MoS₄W (#12), (100)-plane biaxial strain: +0.5% by PBE+D3(BJ) → hole mass (harmonic mean over directions) 0.665 m_e, energy relative to the unstrained cell 0.683 meV/atom, mean in-plane stress, positive in tension 1.435 GPa